According to harmonic transition-state theory on RPBE//rev-vdW-DF2, splitting of CHCHCCHCHCHCO* into co-products CHCHCHCCHCH* and CO* on the (100) face of rhodium has a log10 of the forward rate constant in s⁻¹ (200 °C) of 7.0, a log10 of the forward rate constant in s⁻¹ (300 °C) of 8.1, a log10 of the forward rate constant in s⁻¹ (400 °C) of 9.0 and a log10 of the backward rate constant in s⁻¹ (300 °C, per site at unit coverages) of 0.8.